Simulation summary

[rev-vdW-DF2] single iridium atom substituted into the copper lattice 4.1 Å beneath the (111) face: vertical position of Ir above the clean surface's outermost atoms = -4.11 angstrom, Ir displacement from the ideal lattice site = 0.04 angstrom, minimum Ir–Cu interatomic distance = 2.58 angstrom, Bader charge on Ir = -0.57 e, max. host atom displacement = 0.06 angstrom
[r2SCAN] wurtzite AlN with 25% B on the cation sublattice, stress-free, one quasi-random Al36B12N48 cell, single domain (remark: not checked against measurements): stiffness tensor element c11 = 452 GPa, stiffness tensor element c12 = 149 GPa, stiffness tensor element c13 = 119 GPa, stiffness tensor element c33 = 404 GPa, stiffness tensor element c44 = 136 GPa
[vdW-DF2] RuO4 on clean W(110), coverage 0.88 per nm², reacted: split into Ru (on W) and 4 × O (on W), 4 Ru-O bonds opened (remark: the same calculation in r2SCAN+rVV10 missed its lab check; other products may be lower): reactive adsorption energy relative to the gas-phase molecule (negative = exothermic) = -12.37 eV
[transition-state theory on optB88-vdW//r2SCAN+rVV10 (no better than guessing on published processes)] bare Ru(0001) versus amorphous HfO2 with 6.7 OH per nm², initial uptake of tetrakis(dimethylamido)hafnium after the inhibitor benzaldehyde (100 Pa; a full layer wherever it stays), precursor at 10 Pa (remark: r2SCAN+rVV10 missed its lab check on sticking probabilities; first steps on ideal surfaces, not a film's selectivity; one patch of a glass that a learned potential made; this approach missed its lab check on selectivity; uptake on Ru(0001) may be too high): log10 of the ratio of the uptake rate on Ru(0001) to that on HfO2 at 150 °C = -1.6, log10 of the ratio of the uptake rate on Ru(0001) to that on HfO2 at 250 °C = -3.3, log10 of the ratio of the uptake rate on Ru(0001) to that on HfO2 at 350 °C = -4.4
[optB86b-vdW on r2SCAN geometries] copper dialuminide (CuAl2) (I4/mcm), Ru substitutional on Cu (Ru_Cu), rich limits set by the pure elements or spontaneous vacancies, ignoring other compounds (remark: not checked against measurements): solution energy of Ru under Cu-rich conditions, relative to bulk Ru = -0.79 eV, solution energy of Ru under Al-rich conditions, relative to bulk Ru = -1.27 eV
[PBEsol] (001)-oriented TiO2/GeO2 superlattice in the rutile structure, 2 and 1 cation planes in turn, stress-free, space group P21/c, the ideal rutile cell's axes a ≤ b (remark: the same calculation in r2SCAN+rVV10 missed its lab check; undoped rutile TiO2 comes out much too soft): soft-mode frequency ω_s in the a direction = 124 cm-1, soft-mode frequency (E ∥ b) = 124 cm-1, ω_soft (E ∥ c) = 244 cm-1, Δε_soft/ε_ion along a = 0.23, soft-mode dielectric strength normalised to the sum over all polar phonons (E ∥ b) = 0.18, soft-mode fraction of the ionic dielectric constant along c = 0.60
[HSE06-D3(BJ)//r2SCAN+rVV10] amorphous TiO2 with 4.1 OH per 100 Å² of surface, reaction OH* + EtOH → OEt* + H2O (EtOH = ethanol), 1.46 nm² cell (remark: r2SCAN+rVV10 missed its lab check on barriers; a lower path may exist; one patch of a glass that a learned potential made; the saddle may be that of another motion): surface reaction barrier starting from the adsorbed state = 0.65 eV, energy of the transition state with respect to the separated reactants = -0.53 eV
[HSE06-D3//r2SCAN+rVV10] AlMe2(OiPr) adsorbed on hydroxylated hexagonal La2O3(0001), with 10.0 OH per nm², coverage 0.83 per nm², intact (remark: not checked against measurements; one of several forms of this termination; counts from the monomer, though the vapour can be largely dimers; the surface is metastable, as it has a lower form): E_ad (negative values indicate attraction to the surface) = -3.14 eV
[rev-vdW-DF2] Ru(CH2CHCHCH2)(CO) adsorbed on Ru(0001): Bader charge on the adsorbate (net) = -0.57 e, change in work function due to adsorption of one adsorbate per 1.02 nm² = -0.54 eV, highest-frequency harmonic mode of the adsorbate = 3052 cm-1
[r2SCAN ΔSCF on r2SCAN+rVV10 geometries] bare Pnma-NiSi(010) (shortest cell edge along b), surface Ni atom (bonded to 5 Si, and to Al of the adsorbate; 0.1 Å below the adsorbate-free surface's top heavy atom) beside reacted AlEt3 (split into C4H10Al (on Ni) and C2H5 (on Si)), coverage 0.89 per nm² (remark: its lab check passed, but had no case like this; the thin slab distorts; the surface is metastable, as it has a lower form; other products may be lower): E_B(Ni 2p3/2) − E_B(substrate Ni 2p3/2) = -0.54 eV, initial-state Ni 2p3/2 chemical shift referenced to the substrate signal = -0.56 eV, final-state (screening) contribution to the Ni 2p3/2 binding energy shift from the substrate line = 0.02 eV
[r2SCAN ΔSCF on HSE06 geometries] HfO2/GaN(0001), Ga atom (bonded to 1 O at 1.89 Å and 3 N at 1.94 to 1.97 Å; 0.8 Å into the GaN from the interface at the Ga face (0001) of GaN) in a stack (remark: atoms' shifts narrowly missed their lab check; one small model of the interface): Ga 2p binding energy shift relative to the average inside the GaN layer = 0.18 eV
[ωB97M-V//ωB97X-D3(BJ)] gaseous RuCpH(CO)2, name: dicarbonyl(cyclopentadienyl)hydridoruthenium: cation energy change on optimisation from the neutral molecule's geometry = -0.65 eV
[PBEsol on HSE06 geometries] aluminum nitride (AlN), N self-interstitial (N_i), charge +1, spin 1, about Cs symmetry, nucleus: N with 1 N at 1.27 Å and 2 Al at 1.90 to 1.92 Å, part of the defect and with the most spin, mean of 2 alike: ¹⁴N Fermi contact hyperfine constant = 4.74 MHz, nitrogen-14 anisotropic hyperfine parameter (A∥ − a)/2 = 10.6 MHz, ¹⁴N nuclear quadrupole coupling constant = -1.21 MHz, site spin magnetisation (Voronoi-cell integration) = 0.763 electrons
[RPBE//r2SCAN+rVV10] NiCl2(10-14) + 1 NiCl2 unit, reaction Ni* + 2 Cl* + TMEDA(g) → NiCl2(TMEDA)(g) (TMEDA = tetramethylethylenediamine) at the added Ni atom (originally bonded to 4 Cl), 1.44 nm² cell (remark: not checked against measurements; its electronic state is in doubt): net reaction energy per atom removed = -1.05 eV
[rev-vdW-DF2//r2SCAN+rVV10] amorphous Al2O3 with 7.2 OH per 100 Å² of surface, reaction O-H* + Mo(PhEt)2 → O-Mo(PhEt)(PhEt·H)* (Mo(PhEt)2 = bis(ethylbenzene)molybdenum) at a full inhibitor layer of bis(dimethylamino)dimethylsilane (bound by SiMe2(NMe2)2 + H* → SiC4H12N* + C2H7N; 1.8 per nm²), 1.11 nm² cell (remark: not checked against measurements; a spectator ligand has slipped on or left its metal; an unconfirmed saddle; one patch of a glass that a learned potential made; the slab has a lower form): energy of the transition state with respect to the separated reactants = 2.52 eV, change in transition-state energy due to the inhibitor (inhibited − uninhibited, most favorable site on each) = 2.05 eV
[ωB97M-V//ωB97X-D3(BJ)] gas-phase reaction Hf(MeCp)2(CH3)2 + Si(OH)2(OSiH3)2 → Hf(OSi(OH)(OSiH3)2)(MeCp)(CH3)2 + MeCpH, second reactant: a molecular model of a geminal silanol; surface modeled: silica; MeCpH: 1-methylcyclopentadiene (remark: not checked against measurements): molar reaction enthalpy Δ_rH at T = 298 K = -16.3 kJ mol⁻¹, Gibbs free energy of the products relative to the reactants at 100 °C and 1 bar = -25.2 kJ mol⁻¹, Gibbs free energy of the products relative to the reactants at 200 °C and 1 bar = -26.1 kJ mol⁻¹, Gibbs free energy of the products relative to the reactants at 300 °C and 1 bar = -26.8 kJ mol⁻¹, Gibbs free energy of the products relative to the reactants at 400 °C and 1 bar = -27.2 kJ mol⁻¹